{"formula": "4H-SiC", "sg": "P63mc", "case": "C on Si's site next to interstitial C, 4H polytype, charge -1, spin 1/2, on the quasi-cubic site of Si, about Cs symmetry, nucleus: C with 3 C at 1.43 to 1.54 Å, part of the defect and with the most spin", "xc": "DFT-HSE06", "¹³C hyperfine A-tensor eigenvalue closest to zero [MHz]": 26.8, "¹³C hyperfine principal value A_2 (intermediate in magnitude) [MHz]": 28.1, "principal ¹³C hyperfine coupling constant of largest magnitude [MHz]": 208, "core spin-polarisation contribution to the ¹³C Fermi contact term [MHz]": -71.7}
{"formula": "C", "sg": "Fd-3m", "case": "substitutional Au impurity, charge +2, spin 1/2, about C3v symmetry, nucleus: C with 4 C at 1.52 to 1.54 Å, 3.64 Å from the atom with the most spin, mean of 3 alike", "xc": "DFT-HSE06", "¹³C hyperfine A-tensor eigenvalue closest to zero [MHz]": 5.98, "¹³C hyperfine principal value A_2 (intermediate in magnitude) [MHz]": 6.08, "principal ¹³C hyperfine coupling constant of largest magnitude [MHz]": 10.7, "core spin-polarisation contribution to the ¹³C Fermi contact term [MHz]": -1.26}